DFT results

1. Cu$_{3}$Al (space group Pmmn), under biaxial strain of -1% in the (001) plane: rSCAN calculated E$_{gap}$ 0.00 eV
2. Hf$_{2}$Ti$_{3}$N$_{5}$ (space group I4/mmm), +2.25% strain along the [100] axis, no transverse cell relaxation: r2SCAN calculated E$_{gap}$ 0.00 eV
3. Ga$_{3}$PAs$_{2}$ (space group Cm), Cm site ordering: HSE06@PBE calculated E$_{gap}$ 1.67 eV
4. CaCdSn2 (space group P4/mmm), +2.4% biaxial strain in the (001) plane: RPBE calculated E$_{gap}$ 0.00 eV
5. AuCuSb (space group Pmm2), under biaxial strain of -1% in the (001) plane: r2SCAN calculated E$_{gap}$ 0.00 eV
6. Sn3SSe2 (space group Immm): PBE calculated E$_{gap}$ 0.00 eV
7. TiTa2Nb2Ru5 (space group P4/mmm): LDA calculated E$_{gap}$ 0.00 eV
8. cubic BaSnO$_{3}$, pressurized to 6 GPa: HSE06@PBE calculated E$_{gap}$ 2.59 eV; vs measured: BaSnO3 (perovskite, Pm-3m) at ambient pressure: band gap = 3.1 eV